[r²SCAN+D3(BJ)] niobium disulfide in R-3m, 2D form, 2 layers: D(E) averaged from about 0.2 eV below to about 0.2 eV above EF = 0.613 states/eV per atom
[MGGAC] PdFe2Ti3, (110)-oriented film, about 8 Å thick (on the ordered crystal's own axes), with Ru for the outermost Fe: WF = 4.67 eV
[DFT (r2SCAN)] ordered Ta0.75Nb0.25W in Pmmm, neutral Nb on the Ta site (site 1 of 2), 32-atom cell: mean outward NN displacement Δr around the defect = -0.003 Å, maximum change in position of a host atom = 0.007 Å
[PBEsol+D3] SnAg4Au, (010)-oriented film, about 9 Å thick (on the ordered crystal's own axes), with Sb for the outermost Sn (remark: doubtful): D(E) averaged from about 0.2 eV below to about 0.2 eV above EF = 0.380 states/eV per atom
[hybrid DFT (HSE06)] Bi2PbS4 in R-3m: electron effective mass m* = 0.23 m0
[LAK] L10 IrNb, substitutional W on the Nb site, 12.5% W: D(E) averaged from about 0.4 eV below to about 0.4 eV above EF = 0.627 states/eV per atom
[SevenNet-0 (machine-learned potential)] NpGe3 in P4/mmm, neutral missing Np atom, 32-atom cell, Ge-rich: defect formation energy = 0.97 eV
[hybrid DFT (HSE06)] AlMnV4 in P4/mmm, (110) face, 8.4 Å film: calculated energy gap = 0.00 eV
[hybrid DFT (HSE06)] ordered In0.25Al0.75P0.5As0.5 in Cm, (010) face, 6.0 Å film: calculated direct gap Eg,dir = 1.113 eV
[hybrid DFT (HSE06)] AlNiPtLa in R3m, neutral Ni self-interstitial, 32-atom cell, from the pure elements (remark: doubtful: it includes the strain energy of another functional's geometry): defect formation energy = 0.75 eV
[HSE12s] indium phosphide in P42/mnm, (100) face, 17.9 Å film: electron affinity (EA) = 3.95 eV; vs observed: InP (F-43m): electron affinity 4.3 eV ((100) face, cleaned and annealed surface, UV photoemission)
[Stillinger-Weber (force field)] ordered ZnS0.4Se0.2Te0.4 in I-4m2: VRH shear modulus G = 33.15 GPa, modulus of elasticity (Hill average) = 88.12 GPa, stiffness matrix element C11 = 153.8 GPa, stiffness matrix element C12 = 56.78 GPa, stiffness matrix element C13 = 65.49 GPa, stiffness matrix element C33 = 102.5 GPa